First-principles data

According to r2SCAN meta-GGA, In2Na2O6Pd in C2/m has an energy above hull of 31 meV/atom, a cohesive energy of 4.06 eV/atom and a density of 5.53 g/cm³.
At the r2SCAN meta-GGA level, Ca2Pd3PtSn4 in P-4m2 shows a field gradient Vzz (Ca) of 0.42 ×10²¹ V/m², a field gradient's asymmetry (Ca) of 0.47, a quadrupole coupling size (Ca) of 0.412 MHz and a highest NQR line (Ca) of 0.086 MHz.
At the r²SCAN shifted to the HSE06 gap level, F6RbSnTl in P-31c shows a refractive index at long wavelengths of 1.56, an electronic permittivity of 2.43, a refractive index at 589 nm of 1.58, a birefringence at long wavelengths of 0.006, a birefringence at 589 nm of 0.012 and a Abbe number of 39.
According to r2SCAN meta-GGA, CeRhZn in Pnma has an electrons per atom (filled shells, Ce 5d) of 2.6, a band centre from the Fermi level (filled shells, Ce 5d) of -2.48 eV, an electrons per atom (filled shells, Ce 4f) of 1.1, a band centre from the Fermi level (filled shells, Ce 4f) of -0.81 eV, an electrons per atom (filled shells, Rh 4d) of 8.4 and a band centre from the Fermi level (filled shells, Rh 4d) of -2.64 eV.
At the r2SCAN meta-GGA level, LaTiO2N in P21 shows a volume of 12 Å³ per atom.
According to r2SCAN meta-GGA, LiO5PbV in C2/c has a volume of 14 Å³ per atom.
According to r2SCAN meta-GGA, MgZrCo4 in F-43m has a nearest neighbours (Co–Co) of 2.42 Å, a nearest neighbours (Mg–Co) of 2.85 Å and a nearest neighbours (Zr–Co) of 2.85 Å.
According to r²SCAN+rVV10 shifted to the HSE06 gap, F5H3NP in P2_1/c has an onset of direct absorption at 1 per μm of 10.20 eV, a computed onset above band gap of 0.14 eV, an onset of direct absorption at 10 per μm of 10.94 eV, a direct absorption at 589 nm of 0.00 per μm and an efficiency of an ideal solar cell 0.5 μm thick by direct absorption of 0.0 %.
According to r2SCAN meta-GGA, HfMnAu4 in P4/mmm has a plasma frequency of 4.45 eV, a rms Fermi velocity of 6.25 ×10⁵ m/s, a resistivity times mean free path of 16.5 ×10⁻¹⁶ Ω m², a lowest plasma frequency of 3.77 eV, a highest plasma frequency of 4.76 eV and a resistivity times mean free path along best axis of 14.6 ×10⁻¹⁶ Ω m².
At the r2SCAN meta-GGA level, AsBi6O12 in R-3 shows a states at the Fermi level per eV per atom of its element (Bi 6s) of 0.27, a states at the Fermi level per eV per atom of its element (Bi 6p) of 0.095, a states at the Fermi level per eV per atom of its element (As 4s) of 0.002, a states at the Fermi level per eV per atom of its element (As 4p) of 0.015 and a states at the Fermi level per eV per atom of its element (O 2p) of 0.56.
According to r2SCAN meta-GGA, O9PaRb2Si3 in P6_3/m has an energy of formation of -3.1 eV per atom.
At the r2SCAN meta-GGA level, GeO5Pb3 in P2_1 shows a mean electron mass of 0.74 electron masses.
At the HSE06 hybrid DFT level, CuGeLa3Se7 in P6_3 shows a computed least direct gap of 2.21 eV and a computed band gap with spin-orbit coupling of 2.07 eV. Experiment gives it a band gap of 2.0 eV (hexagonal, approximate value).
At the r2SCAN meta-GGA level, SrCa4Cu2N4 in P4/ncc shows a distance to the next valence band of 0.00 eV.
At the r²SCAN+rVV10 level, Br4I2K2Pa in C2/m shows a mean Bader charge (K) of 0.87 e, a mean Bader charge (Pa) of 2.24 e, a mean Bader charge (I) of -0.63 e and a mean Bader charge (Br) of -0.68 e.
According to r2SCAN meta-GGA, NiZr3 in P4/mmm has a colour CIELAB (L*) of 83, a colour CIELAB (a*) of 1, a colour CIELAB (b*) of 8 and a colour CIELAB (C*) of 8.
At the r2SCAN meta-GGA level, BaCu2 in P6/mmm shows a mean Bader basin volume (Ba) of 27.9 Å³ and a mean Bader basin volume (Cu) of 22.8 Å³.
According to r2SCAN meta-GGA, Ba4Ga2Zn3 in C2/m has an electrons per atom (filled shells, Ba 5p) of 6.0, a band centre from the Fermi level (filled shells, Ba 5p) of -14.28 eV, an electrons per atom (filled shells, Zn 3d) of 10, a band centre from the Fermi level (filled shells, Zn 3d) of -7.20 eV, an electrons per atom (filled shells, Ga 4s) of 1.6 and a band centre from the Fermi level (filled shells, Ga 4s) of -5.87 eV.
According to r2SCAN meta-GGA, delafossite CuGaO2 in R-3m has a quadrupole coupling size (Ga) of 12.1 MHz, a highest NQR line (Ga) of 6.04 MHz, a field gradient Vzz (O) of 2.01 ×10²¹ V/m², a field gradient's asymmetry (O) of 0.00, a quadrupole coupling size (O) of 1.24 MHz and a highest NQR line (O) of 0.373 MHz.
According to r²SCAN+rVV10, CoNiTe4 in C2/m has an interband ε2 (3 eV) of 10 and an interband ε2 (5 eV) of 6.5.
At the r²SCAN+rVV10 level, Bi3SbTe6 in R-3m shows a shear modulus of 18.8 GPa, a Young's modulus of 46.6 GPa, a Poisson ratio of 0.24, a density of 7.29 g/cm³, a hydrostatic bulk modulus of 27.7 GPa and a universal anisotropy index of 1.7.
At the r2SCAN meta-GGA level, BIr6Mg2 in Fm-3m shows a reflectance (450 nm) of 51 %, a reflectance (550 nm) of 66 %, a reflectance (633 nm) of 64 % and a reflectance (650 nm) of 64 %.
At the HSE06 hybrid DFT level, BaBeN3U in P2_1/m shows a computed least direct gap of 2.37 eV.
At the r²SCAN + SOC level, InTiF5 in Immm shows a valence spin splitting of 0.00 meV, a valence spin splitting coefficient α of 0.00 eV Å, a conduction spin splitting of 0.00 meV and a conduction spin splitting coefficient α of 0.00 eV Å.